Calculated properties

crystal & case & method & remark & Ga 2p core-level binding energy shift relative to the Ga average in the defect-free film [eV] \\
\hline
low-density non-crystalline InGaZnO$_4$ (mass density 5.53 g/cm³) & Ga atom (neighbours O at 1.77, 1.77 and 1.80 Å; nearest metal In at 3.17 Å; 2.23 Å from the defect) at an O vacancy (charge +2; the missing O was bonded to 2 In, 1 Ga and 1 Zn; nearest metals Ga at 2.2 Å, In at 2.3 Å, In at 2.6 Å, Zn at 3.7 Å and Zn at 3.7 Å) & r2SCAN ΔSCF & not checked against measurements; a learned potential made the glass; includes a lasting rearrangement of the glass; without the cell's charged background, about 0.2 eV higher per unit of positive charge & 0.94 \\